Calculated properties

Q: What does MS-PBEl give for Hf₂TaC₂N (Imm2, #44) (remark: doubtful: it includes the strain energy of another functional's geometry)?
A: The energy of formation is -1.09 eV per atom.

Task: estimate the SG4 result for CuIn₃As₂Se₂ (P4̄m2, #115).
Answer: energy of formation -0.25 eV per atom

Task: estimate the DFT (PBEsol) result for Nb₃P₂ (P4/mbm, #127).
Answer: energy of formation -0.87 eV per atom

Q: What does OFR2 give for BaZnGa₂Ge (C2, #5) (remark: doubtful: it includes the strain energy of another functional's geometry)?
A: The energy of formation is -0.42 eV per atom.

Q: What does SOGGA give for BaSe₆ (C2/c, #15)?
A: The energy of formation is -0.51 eV per atom.

Task: estimate the DFT (PBEsol) result for Ga₃Al₃N₄Sb₂ (P3m1, #156).
Answer: energy of formation -0.63 eV per atom

Task: estimate the r2SCAN meta-GGA result for HgMn₆Te₇ (I4̄m2, #119).
Answer: energy of formation -0.50 eV per atom

Task: estimate the r²SCAN+rVV10 result for ordered CdS₀.₈Te₀.₂ (I4̄, #82) (remark: doubtful: it includes the strain energy of another functional's geometry).
Answer: energy of formation -0.74 eV per atom

Q: What does OFR2 give for LuCrB₄ (Cmmm, #65)?
A: The energy of formation is -0.70 eV per atom.

Q: What does rev-vdW-DF2 give for HgF (dimercury difluoride) (Fm3̄m, #225)?
A: The energy of formation is -0.89 eV per atom.
When Hg2F2 (I4/mmm) is measured, the formation enthalpy is -485.34 kJ/mol (298 K).

Task: estimate the DFT (PBEsol) result for MnFe₂Si (Pm3̄m, #221) (remark: not the ground state).
Answer: energy of formation -0.32 eV per atom

Task: estimate the PET-OMat-S (machine-learned potential) result for Co₅RuAl₆ (Cmmm, #65).
Answer: energy of formation -0.62 eV per atom

Q: What does SevenNet-0 (machine-learned potential) give for PtAuF₄ (C2/m, #12)?
A: The energy of formation is -0.95 eV per atom.

Q: What does TM give for TiNb6C2N5 (Imm2)?
A: The energy of formation is -1.08 eV per atom.

Q: What does DFT (PBEsol) give for Ba3LaCu4 (P4/mmm)?
A: The energy of formation is 0.05 eV per atom.

Task: estimate the MACE-MPA-0 (machine-learned potential) result for CaPtSe3 (P63/mmc) (remark: doubtful: it relaxed to a cell whose proportions differ from the given one's by over 8%).
Answer: energy of formation -0.73 eV per atom

Task: estimate the PET-OMat-S (machine-learned potential) result for Sc5Ru4Ga (P4/mmm).
Answer: energy of formation -0.57 eV per atom

Task: estimate the DFT (PBEsol) result for ZrIr2SiGe (I4mm).
Answer: energy of formation -0.76 eV per atom

Task: estimate the rev-vdW-DF2 result for VSn₂S₅Se (P3m1, #156).
Answer: energy of formation -0.58 eV per atom

Q: What does SevenNet-0 (machine-learned potential) give for TiGeO₄ (Cmmm, #65)?
A: The energy of formation is -2.36 eV per atom.

Q: What does DFT-LDA give for AuAlGeSe₄ (I4̄, #82)?
A: The energy of formation is -0.38 eV per atom.

Q: What does SevenNet-l3i5 (machine-learned potential) give for Mn₂ReAl₅ (Amm2, #38)?
A: The energy of formation is -0.24 eV per atom.

Task: estimate the r²SCAN+rVV10 result for Pt2RuAl4 (R3m).
Answer: energy of formation -0.40 eV per atom

Task: estimate the r2SCAN meta-GGA result for FePdNi (Cmcm, #63) (remark: doubtful: it includes the strain energy of another functional's geometry).
Answer: energy of formation -0.07 eV per atom

Task: estimate the SevenNet-l3i5 (machine-learned potential) result for Ti₂PtNiCu₂Al₂ (P4̄m2, #115).
Answer: energy of formation -0.61 eV per atom

Task: estimate the r2SCAN meta-GGA result for Li₃PuO₄ (I4/mmm, #139).
Answer: energy of formation -2.67 eV per atom

Task: estimate the r2SCAN meta-GGA result for SrSbS₄ (P1̄, #2) (remark: doubtful: it includes the strain energy of another functional's geometry).
Answer: energy of formation -0.89 eV per atom

Q: What does r2SCAN meta-GGA give for SrAgGe3 (I4mm)?
A: The energy of formation is -0.28 eV per atom.

Task: estimate the r2SCAN meta-GGA result for Ti₃Ir₂NiPb₂Si (Amm2, #38).
Answer: energy of formation -0.43 eV per atom

Q: What does SCAN+rVV10 give for LaMn₂Sn₂ (I4/mmm, #139) (remark: doubtful: it includes the strain energy of another functional's geometry)?
A: The energy of formation is -0.49 eV per atom.

Q: What does DFT (PBEsol) give for Ni₂CuAuSe₈ (C2/m, #12)?
A: The energy of formation is -0.19 eV per atom.

Task: estimate the PBEsol+D3(BJ) result for Cs2N3I (P4/mbm).
Answer: energy of formation -1.03 eV per atom